crystal	case	method	remark	reaction energy of the ligand's uptake [eV]
fluorinated monoclinic ZrO2(-111), with 18.0 F per nm²	reaction Zr(OCH3)* + F* + Si(CH3)3(OCH3)(g) → Zr(OCH3)2* + SiF(CH3)3(g) at a top Zr atom (originally bonded to 6 F; already out on the surface, 6.4 Å from its lattice site), in a rebuilt form of the surface, 1.33 nm² cell	rev-vdW-DF2//r2SCAN+rVV10	not checked against measurements; includes a rearrangement of the surface; the surface has many rebuilt forms, and lower ones may exist; the surface is metastable, as it has a lower form	-0.53
five-coordinate site of GaF<sub>3</sub>(01-12)	reaction Ga* + PEt3(g) → Ga(PEt3)* at a top Ga atom (originally bonded to 5 F), lateral cell area of 2.01 nm²	ωB97M-V//r2SCAN+rVV10	not checked against measurements; a state may be metastable	-2.48
pristine (0001) facet of h-La<sub>2</sub>O<sub>3</sub>	reaction LaCl3* + NH3(g) → LaCl3(NH3)* at a top La atom (originally bonded to 6 O), lateral cell area of 1.20 nm²	RPBE//r2SCAN+rVV10	not checked against measurements; a state may be metastable; the last uptake includes an O atom's return to its site	-0.20
(110) surface of ZnF<sub>2</sub>	reaction Zn(PMe3)* + PMe3(g) → Zn(PMe3)2* at a top Zn atom (originally bonded to 5 F), lateral cell area of 1.65 nm²	rev-vdW-DF2//r2SCAN+rVV10	not checked against measurements; a state may be metastable	-0.06